{"formula": "Bi at the Σ19 (116)[1-10] symmetric tilt grain boundary in bcc Mo", "case": "one solute atom per 0.61 nm²", "xc": "r2SCAN", "remark": "this method missed its lab check", "E_seg at the most favorable segregation site, relative to a substitutional site in bulk Mo (negative if bound) [eV]": -2.05}